Computed values

The (010) surface plane of Mg2RhNiSb2 (magnesium rhodium nickel antimonide) (space group Ibam, #72) (12.4 Å thick) was studied in DFT-r2SCAN, where its mean distance to the nearest neighbour equals 2.652 Å, its distance between the film's outermost nuclei equals 9.516 Å and its shortest distance between two atoms equals 2.599 Å. The (100) surface of Ta5Pt (space group C2/m) (19.3 Å film) was studied in DFT-r2SCAN, where its mean distance to the nearest neighbour equals 2.786 Å, its distance between the film's outermost nuclei equals 17.59 Å and its shortest distance between two atoms equals 2.696 Å. The (100) surface plane of Ba-In-Ga compound BaIn2Ga2 (space group I4/mmm, #139) (9.5 Å thick) was studied in DFT-r2SCAN, where its mean distance to the nearest neighbour equals 2.884 Å, its distance between the film's outermost nuclei equals 7.602 Å and its shortest distance between two atoms equals 2.564 Å. Within DFT-r2SCAN, the (110) surface plane of Pd-Hg compound PdHg (space group P2_13, #198) (11.0 Å thick) is found to have a mean distance to the nearest neighbour of 2.719 Å, a distance between the film's outermost nuclei of 10.21 Å and a shortest distance between two atoms of 2.631 Å.